Computed values

Calculations on PbBi2CdO6 (space group R3) with r²SCAN yield a vibrational free energy (298 K) of 4 meV/atom.

With r²SCAN, we obtain for Be₂Sn₂As₃P (space group C2) a vibrational free energy (298 K) of 6 meV/atom.

With r2SCAN+rVV10, we obtain for CuGaTe₂ (copper gallium ditelluride) (space group R3m) a vibrational free energy (200 K) of -9 meV/atom.

With r²SCAN, we obtain for YMgInS₄ (space group Imma) a vibrational free energy (298 K) of -8 meV/atom.

With r2SCAN+rVV10, we obtain for Ga2AlAsTe3 (space group Cm) a vibrational free energy (200 K) of 0.0 meV/atom.